Task: estimate the r2SCAN+rVV10 on rescaled r2SCAN geometries result for Cl at a vacancy trap on the O sublattice of O2Ru [No. 136] (Cl with 3 Ru and 5 O neighbors, including O vacancy formation, chemical potentials from gaseous Cl2 for Cl and the pure element for O) (remark: not checked against measurements; run without spin, though r2SCAN would give the crystal moments).
Answer: solution energy E_sol excluding zero-point energy 2.70 eV and E_sol incl. r2SCAN ZPE 2.75 eV

Task: estimate the LAK on r2SCAN geometries result for an O atom (bonded to 3 Ga; 3.92 Å from the defect) at interstitial H (charge +1; as a hydroxyl; nearest metals Ga at 2.4 Å, Ga at 2.5 Å, Ga at 2.6 Å, Ga at 2.8 Å and Ga at 3.1 Å) in amorphous indium gallium oxide with an atomic In:Ga ratio of 1:5 (remark: such values missed their lab check; a learned potential made the glass; includes a lasting rearrangement of the glass).
Answer: C_Q (e²qQ/h) of ¹⁷O 5.36 MHz

Task: estimate the HSE06 on r2SCAN geometries result for an O atom (bonded to 1 Ga and 2 Zn; to 2 Ga and 2 Zn without the defect; 2.28 Å from the defect) at an O vacancy (charge 0; the missing O was bonded to 2 Ga and 1 Zn; nearest metals Ga at 1.2 Å, Ga at 1.6 Å, Zn at 2.5 Å, Ga at 3.1 Å and Ga at 3.3 Å) in amorphous gallium zinc oxide with an atomic Ga:Zn ratio of 5:1 (remark: such values missed their lab check; a learned potential made the glass).
Answer: C_Q (e²qQ/h) of ¹⁷O 4.08 MHz

Task: estimate the r2SCAN-D4/SMD//B3LYP-D4 result for the aqueous cleavage of the Si-O bond of SiF3-OSi(OH)3 (a cluster model of SiO2) by acid hydrolysis with H3O⁺ (6 further explicit waters, etchant at 1 mol/L, associative path) (remark: this method missed its lab check; probably too high, as the hydronium must stay beside the bond).
Answer: G(reactant complex) − G(separated reactants) at 25 °C 14.0 kJ/mol, Gibbs free energy of the first intermediate (adduct) relative to the separated reactants at 25 °C 8.9 kJ/mol, ΔG of TS2 vs. separated reactants (H transfer, 25 °C) 34.2 kJ/mol, G_rel of intermediate 2 (adduct, 25 °C, reference: reactants at infinite separation) 33.9 kJ/mol, relative Gibbs energy of TS3 (Si-O scission, 25 °C, separated reactants = 0) 37.5 kJ/mol and Gibbs free energy of the product complex relative to the separated reactants at 25 °C 25.6 kJ/mol

Q: What does hybrid DFT (HSE06) give for a H interstitial defect in zinc-blende CSi (N↑ − N↓ equivalent to 1 μB at q = 0 and 0 μB at q = -1, higher-lying local minimum at q = 0) (remark: one charge is never the lowest (negative U); such energies were too low in their lab check)?
A: The vertical PL energy, conduction band electron captured by the defect at q = 0 is 0.70 eV, the vertical optical ionization energy, electron to the conduction band, initial charge state -1 is 1.71 eV, the vertical emission energy for radiative hole capture at charge state -1 is 0.52 eV and the vertical absorption energy for exciting a valence band electron to the defect at charge 0 is 1.53 eV.

Q: What does hybrid DFT (HSE06) give for the complex formed by Mg incorporated on the Al sublattice and Zn incorporated on the Al sublattice in α-Al2O3 (charge +1, spin 3/2, about C1 symmetry, nucleus: O with 3 Al at 1.88 to 2.05 Å, 6.18 Å from the atom with the most spin)?
A: The smallest-magnitude principal value of the ¹⁷O hyperfine tensor is 21.7 MHz, the ¹⁷O HFC principal value A_ii (second largest in magnitude) is 21.8 MHz, the ¹⁷O A-tensor eigenvalue of largest magnitude is -84.4 MHz and the core-polarisation term of the isotropic ¹⁷O HFCC is 29.8 MHz.

Task: estimate the RPBE on r2SCAN geometries result for an Sb atom occupying an Mo site in amorphous MoN (site average) (remark: not checked against measurements; a learned potential made the glass).
Answer: E_f of the substitutional defect relative to bulk Sb and bulk Mo 3.18 eV

Q: What does r2SCAN on HSE06 geometries give for Mg on Hf's site next to W on Hf's site in monoclinic HfO2 [P21/c] (charge +1, spin 1/2, about C1 symmetry, nucleus: O with 1 Mg at 2.16 Å and 2 Hf at 2.17 to 2.24 Å, with the most spin) (remark: this charge is never the stable one; in a test radical the isotropic part was over 25% off the all-electron value)?
A: The ¹⁷O isotropic hyperfine coupling constant is -92.0 MHz and the anisotropic part b of the ¹⁷O hyperfine interaction (A∥ = a_iso + 2b) is -118 MHz.

Q: What does DFT (r2SCAN) give for an unsupported 0.48-nm-thick nanosheet with (110) faces, made of Si2Zr [No. 63] (8 atomic layers, symmetric Si termination, as-cut d_12 = 0.37 Å to the subsurface Si layer) (remark: this method missed its lab check on elements' work functions; partly reconstructed from the ideal cut)?
A: The work function is 4.68 eV.

Task: estimate the binary-encounter-Bethe (BEB) theory on G0W0 levels//ωB97X-D3(BJ) result for gaseous RhF3 (name: rhodium trifluoride) (remark: not checked against measurements).
Answer: total electron ionization cross section at 12 eV 0.0161 Å², total electron ionization cross section at 15 eV 0.373 Å², total electron ionization cross section at 20 eV 1.84 Å², total electron ionization cross section at 30 eV 4.46 Å², total electron ionization cross section at 50 eV 7.10 Å² and total electron ionization cross section at 70 eV 8.16 Å²

Task: estimate the HSE06 on r2SCAN geometries result for a Zn atom (bonded to 4 O; 3.73 Å from the defect) at an O vacancy holding one H (charge +1; as H on metal; the missing O was bonded to 1 In and 3 Zn; nearest metals In at 2.0 Å, Zn at 2.1 Å, Zn at 2.3 Å, Zn at 3.1 Å and Zn at 3.2 Å) in amorphous indium zinc oxide with an atomic In:Zn ratio of 1:5 (remark: such values missed their lab check; a learned potential made the glass).
Answer: ⁶⁷Zn C_Q 18.7 MHz

Q: What does DFT (r2SCAN) give for N diffusion along the coincidence interface of Ir(111) with Si-terminated 3C-SiC(111) (lattices matched 4:3 by surface cells, in-plane rotation 30°, SiC lattice strained to fit by 1.9% and 1.9%) (remark: this method missed its lab check; an idealized interface)?
A: The energy of substitutional N relative to the lowest-energy N configuration there is 0.91 eV and the interstitial nitrogen energy relative to the most stable nitrogen state there is 0.00 eV.

Q: What does r2SCAN+rVV10 give for the reaction O-Ti(NMe2)3* + O3 → O-Ti(NMe2)2(NMeCH2-OOOH)* (oxidant's insertion; following O-H* + Ti(NMe2)4 → O-Ti(NMe2)3* + HNMe2; the grafted Ti is bonded to one O of the surface) on anatase TiO2(001) with a terminal hydroxyl coverage of 4.7 OH/nm² (1.28 nm² surface cell) (remark: the starting surface has a lower form)?
A: The zero-point energy correction to the transition-state energy relative to the separated reactants is -0.07 eV and the change in zero-point energy from the separated reactants to the product is 0.14 eV.

Task: estimate the RPBE result for an individual tungsten atom adsorbed on the (111) surface of iridium under an equibiaxial compressive strain of 1.5% (remark: the same calculation in r2SCAN+rVV10 missed its lab check on metal adatoms).
Answer: adatom binding energy relative to the free atom (negative = bound) -5.911 eV

Task: estimate the DFT (r2SCAN) result for a Ga atom (bonded to 4 O; 3.07 Å from the defect) at an O vacancy holding one H (charge +1; as H on metal; the missing O was bonded to 1 In, 1 Ga and 1 Zn; nearest metals Ga at 1.8 Å, In at 2.1 Å, Zn at 2.3 Å, Ga at 3.1 Å and In at 3.7 Å) in amorphous phase of In-Ga-Zn-O with 3:2:1 cation stoichiometry (remark: not checked against measurements; a learned potential made the glass; without the cell's charged background, about 0.2 eV higher per unit of positive charge; with the core hole its sign may differ).
Answer: ΔE_B(Ga 1s, initial state) with respect to the pristine-film Ga average 0.01 eV and Ga 1s binding energy shift without final-state effects, relative to the same atom in the absence of the defect 0.13 eV

Task: estimate the B3LYP-D4/C-PCM with no outer waters result for [Pt(SO4)(OH)2(H2O)3] in water (octahedral, singlet, ligand bound by 1 sulfuryl O; ligand, in any protonation state: sulfate).
Answer: Pt–O(sulphuryl) bond length 2.004 angstrom, shortest Pt–OH bond length 1.957 angstrom, greatest platinum–oxygen distance to coordinated OH⁻ 1.962 angstrom, distance from Pt to the nearest coordinated water oxygen 2.056 angstrom and longest Pt–OH2 bond length 2.099 angstrom

Task: estimate the LAK on r2SCAN geometries result for an O atom (bonded to 1 In and 2 Ga; 3.11 Å from the defect) at interstitial H (charge -1; as a hydroxyl; nearest metals Ga at 2.3 Å, Ga at 2.3 Å, Zn at 2.8 Å, Zn at 3.0 Å and In at 3.0 Å) in amorphous phase of In-Ga-Zn-O with 1:2:1 cation stoichiometry (remark: such values missed their lab check; a learned potential made the glass; metals trap two of the electrons, and in HSE06 such forms are almost never as stable as charge +1; includes a lasting rearrangement of the glass).
Answer: C_Q (e²qQ/h) of ¹⁷O 3.83 MHz

Task: estimate the PBEsol on HSE06 geometries result for B on Si's site next to a vacancy of O in HfSiO4 [I41/amd] (charge +2, spin 1/2, about Cs symmetry, nucleus: O with 1 Si at 1.63 Å and 2 Hf at 2.09 to 2.40 Å, 2.57 Å from the atom with the most spin, mean of 2 alike).
Answer: ¹⁷O isotropic hyperfine coupling constant -8.43 MHz, anisotropic part b of the ¹⁷O hyperfine interaction (A∥ = a_iso + 2b) -12.9 MHz, nuclear quadrupole coupling constant of ¹⁷O 2.92 MHz and site spin magnetisation (Voronoi-cell integration) 0.080 electrons

Task: estimate the DFT (r2SCAN) result for BP [No. 216] (shear plane (111), shear direction [-1-12], remaining stresses zero).
Answer: smallest boron–phosphorus separation at maximum stress between atoms that were neighbours at zero strain 1.88 angstrom and longest B-P distance at maximum stress among pairs that are neighbours in the undeformed lattice 2.10 angstrom

Q: What does optB88-vdW//rev-vdW-DF2 give for the reaction Si2H6* → SiH3SiH2* + H* on Ni/Si-terminated NiSi(111) precovered with 6.9 Cl per nm² (1.16 nm² cell) (remark: the same calculation in rev-vdW-DF2 missed its lab check on clean surfaces' barriers; the layer rearranges into a higher form than its reference, and a lower one may exist; the surface itself rearranges)?
A: The reverse activation energy relative to the separately adsorbed products is 0.66 eV.

Q: What does DFT (r2SCAN) give for an In atom (bonded to 5 O at 2.09 to 2.33 Å) in amorphous indium gallium oxide with an atomic In:Ga ratio of 2:1 (undefected host, quenched structure no. 4) (remark: such values missed their lab check, which had only other elements; a learned potential made the glass)?
A: The C_Q(¹¹⁵In) is 391 MHz and the η_Q is 0.26.

Q: What does rev-vdW-DF2 give for adsorbed SiH4 reacting with adsorbed F to give adsorbed SiH3 plus adsorbed HF on the Si-terminated (110) surface of Mo3Si precovered with 17.7 F per nm² (surface cell area 1.35 nm²) (remark: this method missed its lab check on clean surfaces' barriers; the surface itself rearranges; the layer rearranges into a higher form than its reference, and a lower one may exist; only an estimate, as no saddle converged; it binds differently on the clean surface)?
A: The change in apparent activation energy relative to the clean surface, both measured from the gas phase is 3.42 eV.

Q: What does PBE0-D3(BJ) on r2SCAN+rVV10 geometries give for one N2 molecule in Na2Si2O5 (amorphous) (remark: not checked against measurements; a learned potential made the glass)?
A: The median over 5 cells of the minimum solution energy (relative to the free gas, negative if bound) is -0.03 eV.

Q: What does HSE06 on r2SCAN geometries give for α-Ga2O3 (R-3c) doped with Al on 6.25% of the Ga sites (2.6×10²¹ cm⁻³) (periodic dopants in the neutral charge state, lattice vectors of the r2SCAN-relaxed undoped host, spin-orbit effects omitted) (remark: not checked against measurements)?
A: The number of delocalized host-band carriers per dopant atom is 0.00, the calculated intrinsic band gap of the host material is 4.616 eV and the calculated E_g between filled and empty bands (doped supercell, sampled k-points) is 4.673 eV.

Task: estimate the transition-state theory on r2SCAN+rVV10 result for In/1T-ZrS2 monolayer (single adatom) (remark: this method missed its lab check on barriers; may depend on the cell and k-mesh).
Answer: rate constant k_hop(25 °C) per path, easiest direction 1.2e+10 s⁻¹ and rate constant k_hop(100 °C) per path, easiest direction 3e+10 s⁻¹

Q: What does DFT (LDA) give for perovskite SrZrO3 with 1 Sr replaced by La and 1 O by N in a supercell of 8 formula units (most stable of the arrangements considered, mechanically free, symmetry Pm, pseudocubic a, b, c from shortest to longest) (remark: not checked against measurements; the cell is polar, so this may be a frozen ferroelectric's response; includes local shifts around the defects)?
A: The P_ion (formal charges) is 1.6 μC/cm².

Task: estimate the ωB97M-V//ωB97X-D3(BJ) result for the bimolecular gas-phase exchange NbI5 + BCl3 → NbClI4 + BCl2I (remark: not checked against measurements).
Answer: ΔH of reaction at 298 K 16.3 kJ/mol, Gibbs free energy of reaction at 100 °C and 1 bar 9.0 kJ/mol, Gibbs free energy of reaction at 200 °C and 1 bar 6.7 kJ/mol, Gibbs free energy of reaction at 300 °C and 1 bar 4.2 kJ/mol and Gibbs free energy of reaction at 400 °C and 1 bar 1.6 kJ/mol

Q: What does ωB97M-V/C-PCM//B3LYP-D4 give for Sc–N bond cleavage in Sc(OH)F(H2O)-NHSc(OH)2(H2O) (a cluster model of ScN) by H3PO4 in aqueous solution (with 3 extra explicit water molecules and 1 M etchant, route where the new group first attaches to the metal) (remark: this method missed its lab check; the metal has fewer neighbors than in many solids, so may react far more easily than its film; the metal may hold too few waters; ωB97M-V's barriers on metals are below measured ones; forms with a further bridge, which can be much lower, were left out)?
A: The free energy of activation ΔG_act (25 °C, max. rise from reactants or any prior minimum, even off-path) is 55.3 kJ/mol and the log10 of the reaction rate per bond in 1/s from the Eyring equation at 25 °C with 1 M etchant is 3.1.

Task: estimate the RPBE//rev-vdW-DF2 result for the reaction Ti(CH3)2Cp2* → Ti(cyclo[CCHCHCHCH])(CH3)2(Cp)* + H* on Si-terminated C54-TiSi2(111) precovered with 2.8 (Cp) per nm² (1.82 nm² cell) (remark: the surface itself rearranges).
Answer: apparent activation energy relative to the gas-phase reactant 3.53 eV and change in apparent activation energy relative to the clean surface, both measured from the gas phase 1.58 eV

Task: estimate the ωB97M-V/C-PCM//B3LYP-D4 result for the aqueous oxidation of the Si-Si bond of Si(OH)3-SiH2OH (a cluster model of silicon) by H2O2 (3 further explicit waters, etchant at 1 mol/L, an alternative to the lowest path found, multistep oxidation) (remark: this method missed its lab check).
Answer: ΔG‡(25 °C, largest rise from reactants or any earlier minimum) 99.9 kJ/mol

Task: estimate the PBEsol on HSE06 geometries result for Os incorporated on the Sn sublattice in cassiterite (O2Sn) (charge +3, spin 1/2, about D2h symmetry, nucleus: Os with 6 O at 1.85 to 1.89 Å, part of the defect and with the most spin) (remark: transition-metal guests' couplings missed their lab check; much of the isotropic part may be the PAW potential's error; the PAW potential made test molecules' isotropic parts too large; the orbital term is left out, and may be large; the isotropic part lacks core polarization).
Answer: isotropic hyperfine parameter a of ¹⁸⁹Os -101 MHz

Task: estimate the r2SCAN-D4/SMD//B3LYP-D4 result for the aqueous cleavage of the Si-O bond of Si(SiH3)3-OH (a cluster model of silicon) by acid hydrolysis with H3O⁺ (3 further explicit waters, etchant at 1 mol/L, associative path) (remark: this method missed its lab check; rough, as its top isn't a saddle; probably too high, as the hydronium must stay beside the bond).
Answer: ΔG‡(25 °C, largest rise from reactants or any earlier minimum) 81.0 kJ/mol and log10 of the reaction rate per bond in 1/s from the Eyring equation at 25 °C with 1 M etchant -1.4